Computed values

r²SCAN+rVV10//rev-vdW-DF2 run on SiCl₂CH₃* → CH₃* + SiCl₂* on Si-terminated PtSi(011) (b < a < c) (remark: the same calculation in rev-vdW-DF2 missed its lab check) finished: intrinsic activation energy of the surface step, from the adsorbed reactant = 1.41 eV
r²SCAN+rVV10 run on polar orthorhombic HfO₂ (space group 29) with cation-site Mg at 3.12% and compensating O vacancies on 1.56% of the O sublattice, one Hf₃₁MgO₆₃ quasi-random supercell as a single-domain (001) film, equibiaxial strain of -1%, Voigt axes set with 1 on the long axis and 3 on the polarization vector counted from the fluorite structure (remark: not checked against measurements) finished: C44 = 94 GPa, C55 = 97 GPa, C66 = 139 GPa
r²SCAN+rVV10 run on non-crystalline SiO₂ with 4.1 surface OH groups per square nanometer, reaction [C2H3O2]* + Ru(acac)2(CO)2 → [C2H3O2]Ru(acac)2(CO)* + CO (Ru(acac)2(CO)2 = bis(acetylacetonato)dicarbonylruthenium) at a full inhibitor layer of acetic acid (bound by AcOH + OH* → C2H3O2* + H2O; 3.4 per nm²), 1.45 nm² surface unit cell (remark: not checked against measurements; an unconfirmed saddle; crowded by its periodic images; one patch of a glass that a learned potential made; the slab has a lower form) finished: activation energy Ea referenced to the adsorbed state = 2.41 eV
transition-state theory with Eckart tunneling on ωB97M-V//ωB97X-D3(BJ) run on the gas-phase ligand exchange SiH(CH3)3 + SiH2Cl2 → SiCl(CH3)3 + SiH3Cl (remark: not checked against measurements) finished: log10(k∞/k_coll) at 100 °C = -25.3, log10(k∞/k_coll) at 200 °C = -21.0, log10(k∞/k_coll) at 300 °C = -18.2, log10(k∞/k_coll) at 400 °C = -16.2
harmonic transition-state theory on optB88-vdW//rev-vdW-DF2 run on TaBr* dissociation to Ta* and Br* on the Si-terminated TaSi₂(101̄2) surface (remark: the same calculation in rev-vdW-DF2 missed its lab check on barriers) finished: log₁₀ of the forward rate constant kf (s⁻¹) at 200 °C = -2.9, log₁₀ of the forward rate constant kf (s⁻¹) at 300 °C = -0.2, log₁₀ of the forward rate constant kf (s⁻¹) at 400 °C = 1.7, common logarithm of the rate constant of the back reaction in s⁻¹ per site, at 300 °C and unit coverages = 10.8
r²SCAN run on polar orthorhombic Hf₀.₅Zr₀.₅O₂ (space group Pca2_1) with 12.5% of the cations replaced by Gd and 12.5% by Ta, zero stress, single Hf₁₂Zr₁₂Gd₄Ta₄O₆₄ SQS, homogeneous polarization switching via the tetragonal phase (remark: not checked against measurements) finished: polarisation switching barrier = 33.2 meV per formula unit, total energy change on polarization reversal with the dopant configuration frozen = -4.9 meV per formula unit, Psp (half the switching charge along c) = 49.7 μC/cm2
r²SCAN run on cubic nickel monoaluminide (Pm3̄m), unsupported 1.29-nm-thick nanosheet with (100) faces, made, 9 atomic layers thick, Al-terminated top and bottom, top side covered with 6.1 ordered F adatoms per nm² (remark: this method missed its lab check on elements' work functions) finished: average work function of the top and bottom surfaces = 4.94 eV
harmonic transition-state theory on RPBE//rev-vdW-DF2 run on the reaction acac* + CH3OH* → Hacac* + CH3O* on Ru(10-15), Hacac: acetylacetone (enol), acac: acetylacetonate finished: common logarithm of the rate constant of the back reaction in s⁻¹ per site, at 300 °C and unit coverages = 8.8
r²SCAN+rVV10 run on rutile TiO2 with 2 Al for Ti and 1 O vacancy in 16 formula units, lowest arrangement found, (101) film clamped to the lattice of SnO2, space group P1 (remark: not checked against measurements; the rutile cell can't hold a distortion that may lower it; for one orientation of the dopants) finished: elastic strain energy relative to the stress-free state = 124.0 meV per formula unit, mean in-plane stress (positive for tension) = 11.8 GPa, in-plane strain ε∥ applied via the basal lattice parameter (> 0 for tension) = 3.92 %, in-plane strain εc imposed through lattice constant c (tensile > 0) = 8.85 %
LC-ωPBE-D3(BJ)/SMD//B3LYP-D4 run on the aqueous cleavage of the Si-H bond of SiH(SiH3)2-H (a cluster model of silicon) by H3PO4, 3 further explicit waters, etchant at 1 mol/L, direct path with no adduct (remark: this method missed its lab check) finished: Gibbs free energy of activation ΔG‡ at 25 °C for the greatest climb from the reactants or any previously reached minimum = 110.5 kJ/mol, log10 of the reaction rate per bond in 1/s from the Eyring equation at 25 °C with 1 M etchant = -6.6
LAK on r²SCAN geometries run on amorphous gallium-zinc oxide (1:2 Ga:Zn), Zn atom (bonded to 4 O; 3.32 Å from the defect) at an O vacancy holding one H (charge -1; as H on metal; the missing O was bonded to 4 Zn; nearest metals Zn at 1.6 Å, Zn at 1.8 Å, Zn at 1.9 Å, Zn at 2.1 Å and Zn at 2.9 Å) (remark: such values missed their lab check; a learned potential made the glass; it may ionize in a larger cell; metals trap two of the electrons, and in HSE06 such forms are almost never as stable as charge +1; the sign means little, as η is near 1) finished: ⁶⁷Zn quadrupolar coupling constant C_Q = 31.5 MHz
HSE06 (partly with r²SCAN force constants) + T-matrix and Boltzmann transport run on C (Fd-3m), N on C's site, charge -1, no free-carrier scattering, 1e20 defects/cm³ (remark: the same calculation in r2SCAN missed its lab check on dopants that give free carriers; from a small supercell, whose images affect the defect strongly) finished: avg. phonon-defect scattering rate (ΔM only, f = 4 THz) = 0.0011 ns⁻¹, avg. phonon-defect scattering rate (ΔM only, f = 6 THz) = 0.0060 ns⁻¹, avg. phonon-defect scattering rate (ΔM only, f = 8 THz) = 0.021 ns⁻¹, avg. phonon-defect scattering rate (ΔM only, f = 12 THz) = 0.14 ns⁻¹, avg. phonon-defect scattering rate (ΔM only, f = 16 THz) = 0.76 ns⁻¹, avg. phonon-defect scattering rate (ΔM only, f = 24 THz) = 2.7 ns⁻¹
ωB97M-V//ωB97X-D3(BJ) run on the gas-phase dissociative electron attachment e⁻ + LaH(NHMe)2 → LaH(NHMe) + NHMe⁻ (remark: not checked against measurements) finished: thermochemical threshold at 0 K = 3.46 eV
HSE06 run on zinc-blende GeSi (F4̄3m), Zn_Ge (remark: may be too deep) finished: acceptor ionization energy (0/−) = 0.27 eV, charge-state transition level (0/−) under the CBM = 0.82 eV, charge-state transition level (−/2−) referenced to the VBM = 0.56 eV, charge-state transition level (−/2−) under the CBM = 0.53 eV
ωB97M-V without VV10//ωB97X-D3(BJ) run on gaseous Zn(NH2), name: amidozinc (remark: not checked against measurements) finished: mean electronic polarisability at zero frequency = 7.27 Å^3
r²SCAN run on cubic iridium (Fm3̄m), unsupported 1.73-nm-thick nanosheet with (100) faces, made, 9 monolayers, 300 K, transport along [011], projected onto atomic spheres finished: G_layer/G_total (ballistic, layer 1 from the top) = 13.1 %, G_layer/G_total (ballistic, layer 2 from the top) = 11.2 %, G_layer/G_total (ballistic, layer 3 from the top) = 10.5 %, G_layer/G_total (ballistic, layer 4 from the top) = 10.5 %, G_layer/G_total (ballistic, layer 5 from the top) = 9.3 %